First-principles data

Calculations on Fe$_{5}$MnCoNi$_{5}$ (Cm, no. 8) with HSE yield a calculated band gap of 0.00 eV. Calculations on Sc$_{2}$RuBi (P4/mmm, no. 123) with r²SCAN yield a calculated band gap of 0.00 eV. Calculations on Mn$_{4}$RhCo$_{3}$ (I4/mmm, no. 139) with r²SCAN yield a calculated band gap of 0.00 eV. Calculations on CdSn$_{2}$S$_{3}$ (I4/mmm, no. 139) with HSE yield a calculated band gap of 0.00 eV.